Simulation summary

The neutral point defect Sb_Pd (12-fold site) in Pd₆SnSb₂ [P6̄2m, hexagonal] (pure-element reservoirs, 27-atom supercell) was studied in DFT (PBEsol) (remark: doubtful), where its defect formation enthalpy ΔHf equals 2.65 eV.
A neutral O interstitial in Ba2FeTaO6 [P4/mmm] (30-atom cell, from the pure elements) was studied in DFT (PBEsol) (remark: not the ground state), where its defect formation enthalpy ΔHf equals 1.57 eV.
Within DFT (PBEsol), the neutral point defect V_Mo (next to 10 Si) in W₂Mo₂GeSi₇ [P4mm, tetragonal] (pure-element reservoirs, 48-atom supercell) is found to have a defect formation enthalpy ΔHf of 4.11 eV.
Within DFT (PBEsol), the neutral point defect V_Ga (next to 2 Ga) in La₃Ga₃Ge [Imm2, orthorhombic] (pure-element reservoirs, 35-atom supercell) is found to have a defect formation enthalpy ΔHf of 2.21 eV.
Within optB86b-vdW, a neutral V-on-Ta antisite (site 1 of 3) in Ta4NbVN6 [P-6] (36-atom cell, from the pure elements) (remark: doubtful: it includes the strain energy of another functional's geometry) is found to have a defect formation enthalpy ΔHf of 0.32 eV.
The neutral point defect V_Si (next to 1 C) in Si₃CGe₂ [C222₁, orthorhombic] (pure-element reservoirs, 24-atom supercell) was studied in DFT (PBEsol), where its defect formation enthalpy ΔHf equals 2.19 eV.
The neutral point defect V_Rh in RhCo₂ [Fd3̄m, cubic] (cobalt-rich, 24 atoms/cell) was studied in DFT (PBEsol), where its defect formation enthalpy ΔHf equals 2.76 eV.
Within r2SCAN+SOC, the neutral point defect V_Ta (site 2 of 2) in HfTa₂Nb₃C₆ [P3m1, trigonal] (pure-element reservoirs, 48-atom supercell) (remark: doubtful: it includes the strain energy of another functional's geometry) is found to have a defect formation enthalpy ΔHf of 4.51 eV.
The neutral point defect V_K (10-fold site) in K₃MnH₅ [I4/mcm, tetragonal] (pure-element reservoirs, 36-atom supercell) was studied in hybrid DFT (HSE06) (remark: not the ground state; doubtful: it includes the strain energy of another functional's geometry), where its defect formation enthalpy ΔHf equals 2.80 eV.
Within PET-MAD-S 1.6 (machine-learned potential), the neutral point defect Sb_Ca in CaScSb [I4/mmm, tetragonal] (pure-element reservoirs, 30-atom supercell) is found to have a defect formation enthalpy ΔHf of 1.70 eV.
The neutral point defect V_N in Hf₆NO [R3̄, rhombohedral] (pure-element reservoirs, 32-atom supercell) was studied in DFT (PBEsol), where its defect formation enthalpy ΔHf equals 3.96 eV.
The neutral point defect V_Os in Sr₂TiOsO₆ [Fm3̄m, cubic] (pure-element reservoirs, 40-atom supercell) was studied in SevenNet-l3i5 (machine-learned potential), where its defect formation enthalpy ΔHf equals 1.70 eV.